According to DFT (r2SCAN), MgCd2Te3 (space group Cmc21) (-2.25% strain applied along the [001] axis) has a longest distance from Mg to its first shell of neighbours of 2.792 Å and a mean transverse strain of 0.673 %. According to DFT (r2SCAN), MgZnO2 (space group Pmmn) (under biaxial strain of +2% in the (100) plane) has a longest distance from Mg to its first shell of neighbours of 2.159 Å and a strain normal to the (100) plane of -1.199 %.